{"formula": "RuO(CH2CHCHCH2)(a) → Ru(CH2CHCHCH2)(a) + O(a) on the Ru(0001) facet", "xc": "harmonic transition-state theory on optB88-vdW//rev-vdW-DF2", "remark": "the same calculation in rev-vdW-DF2 missed its lab check on barriers", "log10 of the forward rate coefficient in s⁻¹ at 200 °C": 9.8, "log10 of the forward rate coefficient in s⁻¹ at 300 °C": 10.3, "log10 of the forward rate coefficient in s⁻¹ at 400 °C": 10.7, "log10 of the site-normalized backward rate constant in s⁻¹ at unit coverages, 300 °C": 8.8}
{"formula": "gas-phase dissociative ionization e⁻ + Ge(O)Me2 → GeMe2 + O⁺ + 2 e⁻", "xc": "r2SCAN-D4//ωB97X-D3(BJ)", "remark": "not checked against measurements; a structure keeps a stray imaginary mode", "0 K thermochemical limit for the reaction [eV]": 18.62}
{"formula": "In-Ga-Zn oxide (amorphous, 4:2:3 metal atomic ratio)", "case": "Ga atom (bonded to 4 O; 3.48 Å from the defect) at an O vacancy holding two H (charge 0; as two H on metals; the missing O was bonded to 3 In; nearest metals In at 2.0 Å, In at 2.2 Å, In at 2.3 Å, Ga at 3.0 Å and Zn at 3.1 Å)", "xc": "DFT (r2SCAN)", "remark": "such values missed their lab check; a learned potential made the glass", "C_Q(⁷¹Ga) [MHz]": 19.8, "asymmetry parameter η of the electric field gradient tensor": 0.77}
{"formula": "N2H4* → NH2NH* + H* on Mo(110) already carrying 3.6 × 10¹⁴ Br adatoms/cm²", "case": "slab area 1.12 × 10⁻¹⁴ cm² per cell", "xc": "optB88-vdW//rev-vdW-DF2", "remark": "not checked against measurements", "reaction energy E_rxn, non-interacting separate adsorbates [eV]": -0.99}